First-principles data

formula, system, theory, remark, log10(k_des/s⁻¹) for molecular desorption at 150 °C
OH-terminated amorphous SiO2 (4.1 OH nm⁻²), "tetrakis(dimethylamido)hafnium adsorbed on a full inhibitor layer of butanoic acid (bound by nPrCOOH + OH* → C4H7O2* + H2O; 3.4 per nm²), less one molecule per cell,, in-plane cell area 1.45 nm²", transition-state theory on HSE06-D3(BJ)//r2SCAN+rVV10, not checked against measurements; one patch of a glass that a learned potential made; the slab has a lower form; with estimated vibrations, 12.7